{"formula": "O* on the Ir(111)-supported Mo monolayer", "xc": "the mean of r²SCAN and BEEF-vdW", "adsorption energy ΔE_O at θ = 1/4 ML [eV]": -4.25, "adsorption energy of oxygen on increasing the coverage from 1/4 to 1/2 ML [eV]": -4.26, "swap energy of the two topmost layers of the oxygen-covered surface [eV/atom]": 0.63}
{"formula": "oxygen on the Ir(111)-supported Pt monolayer following 1000 L O2 exposure at 400 K", "xc": "r²SCAN (VASP)", "incremental adsorption energy per atom for the last O atoms [eV]": -0.73, "E_ads,avg(O) [eV]": -0.66}
{"formula": "oxygen on the Pt(111)-supported Ru monolayer following 3 L O2 exposure at 600 K", "xc": "kinetic Monte Carlo on the mean of r²SCAN and BEEF-vdW", "oxygen coverage [ML]": 0.20}
{"formula": "Ge hopping along O-C(for Si⁴⁺)-O at a Si(110)/SiO2 interface, model B (around 12: Si-O-Si 132° and 135°) at +4.0% strain", "xc": "HSE06", "migration energy [eV]": 3.34}